Calculated properties

r²SCAN-D4//ωB97X-D3(BJ) gives the gas-phase ion-pair formation e⁻ + Fe(CO)4(NMe3) → Fe(CO)3(NMe3)⁻ + CO⁺ + e⁻ (remark: not checked against measurements; the double hybrid and the other functionals disagree) a thermochemical threshold energy at 0 K of 14.19 eV.
binary-encounter-Bethe (BEB) theory on G0W0 levels//ωB97X-D3(BJ) gives gaseous InMe(SH) (name: methyl(sulfanyl)indium) (remark: not checked against measurements) an electron-impact ionization rate coefficient (Maxwellian electrons, kT = 2 eV) of 7.9e-16 m³/s, an electron-impact ionization rate coefficient (Maxwellian electrons, kT = 3 eV) of 4.8e-15 m³/s, an electron-impact ionization rate coefficient (Maxwellian electrons, kT = 5 eV) of 2.4e-14 m³/s and an electron-impact ionization rate coefficient (Maxwellian electrons, kT = 10 eV) of 1e-13 m³/s.